DFT results

- orthorhombic Ba2CuGa3Ge4 in C222, substitutional In on the Ga site (4-fold site), substitution level 1/9: r2SCAN substitutional energy 0.19 eV
- tetragonal Y2InSn2 in P4/mbm: r2SCAN formation energy from the elements -0.67 eV atom⁻¹
- orthorhombic MoRh2(001) surface in Pnma, 8.2 Å thick film: r2SCAN+SOC DOS near EF (about ±0.2 eV) 0.758 states/eV per atom
- trigonal Al3NP2 in P3m1, neutral Al vacancy (site 6 of 6), 48-atom cell, chemical potentials of the pure elements: vdW-DF-C09 (remark: doubtful: it includes the strain energy of another functional's geometry) energy of formation 5.44 eV